Computed values

formula & space group & system & theory & result \\
\hline
cubic Ti$_{3}$AuC & Pm$\bar{3}$m & oxygen at the carbon position, 1 in 8 & r2SCAN meta-GGA & lattice constant a 4.157 Å; average distance from the impurity site to the 6 nearest atoms 2.103 Å; relative change in volume per atom -0.451 % \\
Zr$_{3}$NbBi & - & (001)-cut slab, about 11 Å thick (on the ordered crystal's own axes), with As for the outermost Bi & r2SCAN meta-GGA & calculated band gap 0.00 eV \\